formula; symmetry; case; theory; remark; result
non-crystalline In-Ga oxide of metal composition In:Ga = 1:5; -; O atom (bonded to 1 In and 2 Ga at 1.81 to 2.10 Å), quenched, defect-free, sample ID 6; r²SCAN; "such values missed their lab check; a learned potential made the glass"; "NQCC C_Q for ¹⁷O 5.01 MHz; quadrupolar asymmetry parameter ηQ 0.30"
oxygen in-diffusion at Ru(0001); -; 10.5 O/nm² adlayer (6/cell), weakest-bound atom, subsurface ≤ 2.15 Å deep → 2.15–4.3 Å deep, most stable site of each range, rest on the surface; r²SCAN+rVV10 + harmonic transition-state theory on rescaled rev-vdW-DF2 geometries and vibrations; not checked against measurements; "log10 k (k in s⁻¹) at 200 °C -10.6; log10 k (k in s⁻¹) at 300 °C -6.5; log10 k (k in s⁻¹) at 400 °C -3.6"
intermediate of the gas-phase protolysis MoCp2Cl2 + N2H4 → Mo(NH2NH)Cp2Cl + HCl; -; on the singlet surface, old H-N bond retained and new Mo-N bond formed, other reacting bonds absent; PW6B95-D3(BJ)//ωB97X-D3(BJ); not checked against measurements; enthalpy relative to the separated reactants at 298 K -34.5 kJ/mol
Zn/Ti co-doped rocksalt Al₀.₇₅Sc₀.₂₅N with 8.33% Zn and 8.33% Ti on the cation sites; -; stress-free, Al₂₈Sc₁₂Ti₄Zn₄N₄₈ SQS supercell, one configuration; GGA-PBEsol; the same calculation in r2SCAN+rVV10 missed its lab check; energy referenced to the wurtzite polymorph 37.9 meV per formula unit
Mo₃Al; Pm3̄n; dissolved Pt, Δμi ≤ 0 and vacancy E_f ≥ 0 as the only bounds on the rich limits, no limits from other compounds; optB86b-vdW on r²SCAN geometries; "the same calculation in r2SCAN missed its lab check; this route is in doubt"; "activation energy for Mo-vacancy-mediated diffusion at equilibrium under Mo-rich conditions, referenced to the most stable site 6.17 eV; Q (V_Mo mechanism, equilibrium, Al-rich, from the most stable site) 5.24 eV"
clean (110) surface of tantalum; -; "Mg atom (in C10H8Mg; bonded to 7 C, and to 3 Ta of the surface) of reacted MgCp2 (split into C10H8Mg (on Ta) and 2 × H (on Ta)), θ = 0.81 nm⁻²"; r²SCAN+rVV10; other products may be lower; "shortest Mg–C bond 2.26 Å; maximum Mg–C bond length 2.54 Å; shortest Mg–Ta bond length to the surface 2.77 Å; d_max(Mg–Ta_surf) 3.47 Å; height above the topmost non-hydrogen atom of the adsorbate-free surface 2.6 Å"
the aqueous cleavage of the Si-C bond of SiF3-CH2SiH3 (a cluster model of SiC or SiCO) by HF with H3O⁺; -; 3 further explicit waters, etchant at 1 mol/L, its parts already together, associative path; ωB97M-V/SMD//B3LYP-D4; "this method missed its lab check; the change with temperature is unreliable"; "largest free energy barrier at 80 °C measured from the reactants or any preceding minimum 160.4 kJ/mol; per-bond log10 TST rate (rate in s⁻¹) for 1 M preassociated etchant at T = 80 °C -10.9"
H-covered Si(111); -; reaction GeH3(g) + H* → GeH4(g) (abstraction by a radical) at a surface Si atom, 1.15 nm² cell; r²SCAN+rVV10; "this method missed its lab check on barriers; a barrierless path may exist"; "Ea (relative to the adsorbed state) 0.07 eV; TS energy vs. separated reactants -0.12 eV; reverse activation energy from the adsorbed products 0.29 eV; overall energy barrier including desorption (largest rise from any state to a later one) 0.15 eV"
N-vacancy defect near the interface between Si₃N₄ and Si(001); -; 0.3 Å from interface 1 on the amorphous Si₃N₄ side; TASK; "one site in one model; one charge is only metastable; the defect moves or rebonds away from this site; the carrier is trapped on other atoms nearby; the same calculation in HSE06 missed its lab check"; trap energy ET − EV for the +1/0 transition, referenced to the Si valence band 3.98 eV
Al vacancy near the interface of Si₃N₄ deposited on the polar faces of Al₀.₂₅Ga₀.₇₅N; -; 5.8 Å into the Al₀.₂₅Ga₀.₇₅N from interface 1, the metal face, (0001), of Al₀.₂₅Ga₀.₇₅N against Si₃N₄, site bonded to 4 N; HISS; "one site in one model; the defect moves or rebonds away from this site; a broken-symmetry spin state; the same calculation in HSE06 missed its lab check"; "defect effective U parameter centered on charge state +2 -1.21 eV; defect effective U parameter centered on charge state +1 0.99 eV"
thermal Mo(CO)₆/SiH₃Cl ALD of MoSi₂ on tetragonal MoSi₂(110) with Mo/Si termination; -; doses: 10 Pa for 2 s then 100 Pa for 10 s, with 5 s purges; a mean-field microkinetic model on optB88-vdW//rev-vdW-DF2 (worse than guessing on published processes); "this model missed its lab check; growth from the precursor alone may be false; the model has no sink for the precursor's carbon, so any that stays limits growth; some by-products' volatility is assumed; no growth of MoSi2, with solid SiC favoured; that may be false, as this functional puts deposition too far uphill"; "net number of Mo atoms deposited per unit area per cycle at 100 °C 0.00 atoms/nm²; net number of Si atoms deposited per unit area per cycle at 100 °C 0.00 atoms/nm²; net number of Mo atoms deposited per unit area per cycle at 200 °C 0.10 atoms/nm²; net number of Si atoms deposited per unit area per cycle at 200 °C 0.20 atoms/nm²"
CaCuSn; Imm2; geometry optimized at the r²SCAN level, axis convention a < c < b; r²SCAN + Boltzmann transport with a constant mean free path; "this method missed its lab check; so anisotropic that a polycrystal's value can lie far from the mean"; "low-field Hall coefficient R0 for H ∥ a at T = 295 K 3.44 ×10⁻¹⁰ m³/C; ordinary Hall coefficient for B ∥ b and ωcτ ≪ 1 at 295 K (RH < 0 for electrons) 5.97 ×10⁻¹⁰ m³/C; low-field ordinary Hall coefficient RH at 295 K for B ∥ c 3.64 ×10⁻¹⁰ m³/C; directional mean of the ordinary Hall coefficient for ωcτ ≪ 1 at 295 K (RH < 0 for electrons) 4.35 ×10⁻¹⁰ m³/C"
the reaction TaBr5* → TaBr4* + Br* on Si-terminated TaSi2(10-12) precovered with 6.5 CH3 per nm²; -; 1.53 nm² cell; harmonic transition-state theory on r²SCAN+rVV10//rev-vdW-DF2; "the same calculation in rev-vdW-DF2 missed its lab check on clean surfaces' barriers; the saddle has no imaginary mode on a rigid slab; the surface itself rearranges; the layer rearranges into a higher form than its reference, and a lower one may exist; getting through the layer probably has a higher barrier; may be too fast, as any rise to the separated fragments isn't counted"; common logarithm of the reaction probability per surface collision from the gas phase at 300 °C, layer blocking not included -2.8
monoclinic HfO2(001) between TaC(001) electrodes; -; "Hf atom (bonded to 4 O at 2.02 to 2.18 Å and 1 C at 2.34 Å; 1.8 Å from the defect's centre; 2.4 Å into the monoclinic HfO2(001) from the electrode's outer plane) at an O vacancy (2.1 Å into the monoclinic HfO2(001) from the electrode's outer plane) in a stack"; r²SCAN ΔSCF; "atoms' shifts narrowly missed their lab check; one small model of the interface; the stack has a lower, rebuilt form; atoms move off their sites; a final state screened by an electron from the metal, up to 1 eV under the poorly screened one; the oxide's binding energies are probably too high"; Hf 4f XPS binding energy difference (solid vs. Fermi level minus gas-phase HfF₄ vs. vacuum level) -9.05 eV
V_O near the orthorhombic HfO₂(100)/amorphous SiO₂ interface; -; 5.7 Å into orthorhombic HfO₂ from interface 2, site bonded to 3 Hf; HISS; "one site in one model; the same calculation in HSE06 missed its lab check"; "defect effective U parameter centered on charge state 0 1.38 eV; defect effective U parameter centered on charge state -1 -0.06 eV"
outward transport of fluorine atoms at the NiAl (100) facet terminated by aluminum; -; 4.5 fluorine adatoms per square nanometer (3 per cell), all left on the surface but the most weakly bound, which reaches its best buried site no deeper than 2.15 Å from its best site 2.15 to 4.3 Å down; RPBE + harmonic transition-state theory on rescaled rev-vdW-DF2 geometries and vibrations; not checked against measurements; "log10 k (k in s⁻¹) at 200 °C 11.4; log10 k (k in s⁻¹) at 300 °C 11.7; log10 k (k in s⁻¹) at 400 °C 11.8"
Ge-Ge bond cleavage in Ge(GeH₃)(OH)F-GeH₃ (a cluster model of germanium) by HF₂⁻ in aqueous solution; -; 3 extra explicit H2O, [etchant] = 1 M, associative pathway; ωB97M-V/SMD//B3LYP-D4; "this method missed its lab check; no saddle was found, so a constrained structure stands in for it"; electronic energy at the second saddle point (breaking Ge···Ge bond) with the separated reactants taken as zero 58.2 kJ/mol
polar o-HfO₂ co-doped on the cation sublattice with Y (6.25%) and Nb (6.25%); -; (001) film, -2% biaxial strain, Hf₂₈Y₂Nb₂O₆₄ SQS cell, homogeneous polarization switching via the tetragonal phase; r²SCAN; "the same calculation in r2SCAN+rVV10 missed its lab check; real films switch at far lower fields"; "intrinsic coercive field from max. dE/dP along the path, forward switching 16.7 MV/cm; intrinsic coercive field from the maximum slope of the switching path, backward 16.7 MV/cm"
non-crystalline In-Zn oxide of metal composition In:Zn = 1:5; -; Zn atom (bonded to 4 O at 1.98 to 2.07 Å), quenched, defect-free, sample ID 5; r²SCAN; "such values missed their lab check; a learned potential made the glass"; "⁶⁷Zn quadrupolar coupling constant C_Q 19.8 MHz; quadrupolar asymmetry parameter ηQ 0.62"
an intermediate of the gas-phase silylation Pt(CH3)2(CO)2 + Si2H6 → Pt(SiH3)(CH3)(CO)2 + SiH3CH3; -; singlet, whose only reacting bonds are the old Pt-C and the new Pt-Si; ωB97X-D3(BJ); -; "silicon–carbon distance for the bond that the reaction forms 2.99 Å; Mayer bond order of the Si–C bond formed in the reaction 0.10"
BH₂* on Mo(321) at an acac precoverage of 1.8 nm⁻²; -; 1.67 nm² cell, acac: acetylacetonate; RPBE//rev-vdW-DF2; "the same calculation in rev-vdW-DF2 missed its lab check on clean surfaces; the layer has a lower arrangement that the search missed"; E_f (vs. BH₃(g), H₂(g)) -2.32 eV
single Fe adatom on α-cristobalite SiO2(101) with 4.9 single silanols per nm²; -; before reaction with the surface; HSE06+D3(BJ)//r²SCAN+rVV10; the same calculation in r2SCAN+rVV10 missed its lab check; single-atom adsorption strength relative to the gas-phase atom (higher = more strongly bound) 0.57 eV
wurtzite ZnO; -; pair made of a copper dopant on a zinc site and a lithium dopant on a zinc site (Cu(Zn)–Li(Zn)), charge 0, spin 1, about Cs symmetry, nucleus: O with 1 Cu at 1.90 Å and 3 Zn at 2.02 to 2.04 Å, 1.9 Å from the atom with the most spin, mean of 2 alike; HSE06; -; "¹⁷O A_iso -24.5 MHz; anisotropic part b of the ¹⁷O hyperfine interaction (A∥ = a_iso + 2b) -18.4 MHz; nuclear quadrupole coupling constant of ¹⁷O -4.58 MHz; electric field gradient asymmetry parameter 0.12; Voronoi spin population of the atom 0.238 electrons; Ns↑ − Ns↓ in the atom's PAW sphere 0.008 electrons"
amorphous HfO₂ with 6.7 F atoms/nm²; -; "C atom (bonded to 3 H and C; one of 2 alike) of intact adsorbed acetylacetone (enol), θ = 0.84 nm⁻²"; r²SCAN on r²SCAN+rVV10 geometries; "one small patch, and a learned potential made the glass; the surface is metastable, as it has a lower form"; "ground-state Bader charge of C 0.02 e; atoms-in-molecules (AIM) charge on C with the core vacancy present and its charge counted -1.16 e; screening electrons gained by the adsorbate with the core hole (Bader count, which overstates charge transfer) 0.08; initial-state ΔBE(C 1s) range across like atoms (max − min) 0.11 eV"